DFT results

Crystal	Symmetry	Method	Calculated band gap [eV]
ZnCl2	I-42d	HSE06	5.49